Calculated properties

| Crystal | Space group | Case | Theory | WF [eV] |
|---|---|---|---|---|
| BeMgP4Si2(1 0 1) surface | I-4 | a half-occupied layer of Mg termination above P and Be | r²SCAN | 4.46 |
| La6Mg23Sb(1 1 0) surface | Fm-3m | a half-occupied layer of Mg termination above La2Mg11Sb | r²SCAN | 3.63 |
| Al8Fe4La(1 1 0) surface | I4/mmm | a half-occupied layer of LaFe2 termination above 2 Al | r²SCAN | 3.13 |
| Cu4NiSc5(0 0 1) surface | P4/mmm | Sc termination above Ni | r²SCAN | 3.43 |
| AgSb3Zr5(10-11) surface | P63/mcm | Zr termination above Sb | r²SCAN | 3.62 |
| Cu3Au-type InNi3(1 0 0) surface | - | NiIn termination above 2 Ni | r²SCAN | 4.21 |
| AlGa3Pt4Sr2(0 0 1) surface | P-4m2 | Ga termination above 2 Pt | r²SCAN | 4.63 |
| Ag2Al5Sr(0 1 1) surface | Immm | a half-occupied layer of Sr termination above Al | r²SCAN | 2.95 |
| Ag4Sc5Zn(1 1 0) surface | P4/mmm | Ag4Sc5Zn termination above Ag4Sc5Zn | r²SCAN | 3.71 |
| CaCuSb(0001) surface | P63/mmc | a half-occupied layer of Ca termination above CuSb | r²SCAN | 1.39 |
| AlPd5Si(1 0 1) surface | P4/mmm | Pd termination above Pd and AlSi | r²SCAN | 4.52 |
| CuCr2Se4 | Fd-3m | (111) surface, ending in half a plane of Cr over Cu | r²SCAN | 4.83 |